DFT results

Within ωB97X-D3(BJ), the transition state of the gas-phase reaction CH3C(O)OH + SiH(NH2)3 → H2 + Si(NH2)3(OC(O)(CH3)) (singlet path; second reactant: a molecular model of a hydride on nitride; surface modeled: silicon nitride) is found to have a magnitude of the imaginary frequency of 140 cm-1 and a total Hirshfeld charge on the first reactant's atoms of 0.15 e.
Within ωB97X-D3(BJ), the transition state of the gas-phase reaction HfCpCl3 + HOSiH2OSiH2OH → Hf(OSiH2OSiH2OH)Cl3 + CpH (singlet path, step 1 of 2; path: direct proton transfer from the second OH; second reactant: a molecular model of a pair of neighbouring silanols; surface modeled: silica) is found to have a magnitude of the imaginary frequency of 1327 cm-1, a Hf-O distance (additional bond between the two reactants) of 2.11 Å, a Hf-O Mayer bond order (additional bond between the two reactants) of 0.63 and a total Hirshfeld charge on the first reactant's atoms of -0.08 e.
the transition state of the gas-phase reaction Ru(C2H5)Cp(CO)2 + SiH(OSiH3)3 → RuHCp(CO)2 + Si(OSiH3)3(CH2CH3) (singlet path; second reactant: a molecular model of a hydride; surface modeled: silica) was studied in ωB97X-D3(BJ), where its magnitude of the imaginary frequency equals 87 cm-1, its Ru-Si distance (additional bond between the two reactants) equals 2.46 Å, its Ru-Si Mayer bond order (additional bond between the two reactants) equals 0.60 and its total Hirshfeld charge on the first reactant's atoms equals 0.13 e.
Within ωB97X-D3(BJ), the transition state of the gas-phase reaction HN(CH3)2 + Si(OH)3(Si(OH)3) → SiH(OH)3 + Si(OH)3(N(CH3)2) (singlet path, step 2 of 2; second reactant: a molecular model of an oxygen vacancy, which is an Si-Si bond; surface modeled: silica) is found to have a magnitude of the imaginary frequency of 441 cm-1 and a total Hirshfeld charge on the first reactant's atoms of 0.22 e.